Task: estimate the r2SCAN result for YAgAl₄Ge₂ (R3̄m).
Answer: volume-normalized absorption cross section of a small nanosphere in water (400–700 nm) 10 μm²/μm³ and volume-normalized absorption cross section of a small nanosphere in water (700–1350 nm) 5.4 μm²/μm³

Q: What does r2SCAN give for VWIrPt (Pmmm)?
A: The volume-normalized absorption cross section of a small nanosphere in water (400–700 nm) is 8.5 μm²/μm³ and the volume-normalized absorption cross section of a small nanosphere in water (700–1350 nm) is 4.1 μm²/μm³.

Task: estimate the r2SCAN result for MgPd₂Zn (P4/mmm).
Answer: volume-normalized absorption cross section of a small nanosphere in water (400–700 nm) 26 μm²/μm³ and volume-normalized absorption cross section of a small nanosphere in water (700–1350 nm) 4.3 μm²/μm³

Task: estimate the r2SCAN result for Rh₅IrB₄ (C2/m).
Answer: volume-normalized absorption cross section of a small nanosphere in water (400–700 nm) 19 μm²/μm³ and volume-normalized absorption cross section of a small nanosphere in water (700–1350 nm) 5.1 μm²/μm³

Q: What does r2SCAN give for LaPO (Cmcm)?
A: The volume-normalized absorption cross section of a small nanosphere in water (400–700 nm) is 11 μm²/μm³ and the volume-normalized absorption cross section of a small nanosphere in water (700–1350 nm) is 2.7 μm²/μm³.

Task: estimate the r2SCAN result for ScPt₂Si (Cmcm).
Answer: volume-normalized absorption cross section of a small nanosphere in water (400–700 nm) 9.6 μm²/μm³ and volume-normalized absorption cross section of a small nanosphere in water (700–1350 nm) 4.9 μm²/μm³

Task: estimate the r2SCAN result for VNiB₂ (Pnma).
Answer: volume-normalized absorption cross section of a small nanosphere in water (400–700 nm) 14 μm²/μm³ and volume-normalized absorption cross section of a small nanosphere in water (700–1350 nm) 4.4 μm²/μm³

Q: What does r2SCAN give for Sc₂HfGa₆ (P6/mmm)?
A: The volume-normalized absorption cross section of a small nanosphere in water (400–700 nm) is 11 μm²/μm³ and the volume-normalized absorption cross section of a small nanosphere in water (700–1350 nm) is 5.0 μm²/μm³.

Q: What does r2SCAN give for Ca6AuIn5 (Cmmm)?
A: The volume-normalized absorption cross section of a small nanosphere in water (400–700 nm) is 27 μm²/μm³ and the volume-normalized absorption cross section of a small nanosphere in water (700–1350 nm) is 6.2 μm²/μm³.

Q: What does r2SCAN give for Mn₃GeN (Pm3̄m)?
A: The volume-normalized absorption cross section of a small nanosphere in water (400–700 nm) is 17 μm²/μm³ and the volume-normalized absorption cross section of a small nanosphere in water (700–1350 nm) is 6.0 μm²/μm³.

Task: estimate the r2SCAN result for MgAg₂In (Fm3̄m).
Answer: volume-normalized absorption cross section of a small nanosphere in water (400–700 nm) 9.1 μm²/μm³ and volume-normalized absorption cross section of a small nanosphere in water (700–1350 nm) 6.3 μm²/μm³

Q: What does r2SCAN give for AgTaSe₃ (Cmcm)?
A: The volume-normalized absorption cross section of a small nanosphere in water (400–700 nm) is 5.9 μm²/μm³ and the volume-normalized absorption cross section of a small nanosphere in water (700–1350 nm) is 1.6 μm²/μm³.

Task: estimate the r2SCAN result for Ca4Pd3 (R-3m).
Answer: volume-normalized absorption cross section of a small nanosphere in water (400–700 nm) 36 μm²/μm³ and volume-normalized absorption cross section of a small nanosphere in water (700–1350 nm) 5.0 μm²/μm³

Q: What does r2SCAN give for La₅Pt₃Cu₂Al₁₅ (I4mm)?
A: The volume-normalized absorption cross section of a small nanosphere in water (400–700 nm) is 15 μm²/μm³ and the volume-normalized absorption cross section of a small nanosphere in water (700–1350 nm) is 5.1 μm²/μm³.

Q: What does r2SCAN give for ZrVMo14 (Cmmm)?
A: The volume-normalized absorption cross section of a small nanosphere in water (400–700 nm) is 9.6 μm²/μm³ and the volume-normalized absorption cross section of a small nanosphere in water (700–1350 nm) is 3.7 μm²/μm³.

Q: What does r2SCAN give for CaCu₄Si₃ (P4/mmm)?
A: The volume-normalized absorption cross section of a small nanosphere in water (400–700 nm) is 29 μm²/μm³ and the volume-normalized absorption cross section of a small nanosphere in water (700–1350 nm) is 4.3 μm²/μm³.

Q: What does r2SCAN give for Sc₂CO (R3̄m)?
A: The volume-normalized absorption cross section of a small nanosphere in water (400–700 nm) is 14 μm²/μm³ and the volume-normalized absorption cross section of a small nanosphere in water (700–1350 nm) is 4.0 μm²/μm³.

Q: What does r2SCAN give for LaTa₂Ir₂ (I4/mmm)?
A: The volume-normalized absorption cross section of a small nanosphere in water (400–700 nm) is 14 μm²/μm³ and the volume-normalized absorption cross section of a small nanosphere in water (700–1350 nm) is 6.3 μm²/μm³.

Q: What does r2SCAN+rVV10 give for InGa₂Bi₂ (P4/mbm)?
A: The volume-normalized absorption cross section of a small nanosphere in water (400–700 nm) is 4.9 μm²/μm³ and the volume-normalized absorption cross section of a small nanosphere in water (700–1350 nm) is 1.6 μm²/μm³.

Task: estimate the r2SCAN result for Mg₂HfPd₃ (P4/mmm).
Answer: volume-normalized absorption cross section of a small nanosphere in water (400–700 nm) 30 μm²/μm³ and volume-normalized absorption cross section of a small nanosphere in water (700–1350 nm) 5.4 μm²/μm³

Task: estimate the r2SCAN result for Ti₂TaSn (Cmcm).
Answer: volume-normalized absorption cross section of a small nanosphere in water (400–700 nm) 14 μm²/μm³ and volume-normalized absorption cross section of a small nanosphere in water (700–1350 nm) 5.0 μm²/μm³

Task: estimate the r2SCAN result for Ti2Pd8Au (C2/m).
Answer: volume-normalized absorption cross section of a small nanosphere in water (400–700 nm) 11 μm²/μm³ and volume-normalized absorption cross section of a small nanosphere in water (700–1350 nm) 3.7 μm²/μm³

Task: estimate the r2SCAN+rVV10 result for BaZn₃Sb₃ (P6₃/m).
Answer: volume-normalized absorption cross section of a small nanosphere in water (400–700 nm) 7.3 μm²/μm³ and volume-normalized absorption cross section of a small nanosphere in water (700–1350 nm) 8.1 μm²/μm³

Q: What does r2SCAN give for SrMg₂Pd₃ (P6/mmm)?
A: The volume-normalized absorption cross section of a small nanosphere in water (400–700 nm) is 29 μm²/μm³ and the volume-normalized absorption cross section of a small nanosphere in water (700–1350 nm) is 3.1 μm²/μm³.